Calculated properties

When FeTiAs (P-62m) is calculated with PBEsol+SOC, the magnetic moment per atom is 0.5 μB/atom. We ran PBEsol on Cl8 K2 Pd1 Zn2 (C2/m) and found that its mass per unit volume is 2.710 g/cm3, its mean distance to the closest neighbouring atom is 2.355 Å, its lattice constant a is 11.66 Å, its lattice constant b is 6.534 Å, its c-axis lattice parameter is 10.79 Å and its β angle of the conventional unit cell is 116.8 °. When Bi1 Ca2 O6 Ti1 (R3) is calculated with PBEsol, the ΔE$_f$ is -2.5 eV/atom. We ran r2SCAN+D3(BJ) on NbSnTe4 (C2/m) and found that its ΔE$_f$ is -0.3 eV/atom. When Cs2 I5 Sc1 (P4/mmm) (uniaxially strained by -1.5% along [001]) is calculated with LAK (remark: doubtful), the directionally averaged hole effective mass (harmonic mean) is 0.896 m0. When Al1 Cr2 In1 O8 (P$\bar{3}$m1) is calculated with PBEsol, the Θ$_D$ (elastic) is 309.7 K. When Co6 Pd1 Pt1 (P4/mmm) (uniaxially strained by +3.6% along [110]) is calculated with EAM (force field), the volume is 12 Å³ per atom. When In1 Lu1 O1 Se2 (P4/nmm) is calculated with HSE06, the calculated bandgap energy is 1.4 eV.